DFT results

[DFT (PBEsol)] CdZnSSe in P6_3mc, no. 186, -1% biaxial strain in the (10-10) plane: energy relative to the unstrained structure = 1.575 meV/atom, mean in-plane stress σ_∥ (positive = tensile) = -0.988 GPa